* Pt2Al (I4/mmm, tetragonal): r2SCAN stiffness matrix element C33 268.4 GPa, stiffness matrix element C44 66.59 GPa, ν (Hill average) 0.364, polycrystalline longitudinal sound velocity 4.398 km/s, polycrystalline transverse sound velocity 2.034 km/s, Debye temperature derived from elastic moduli 279.3 K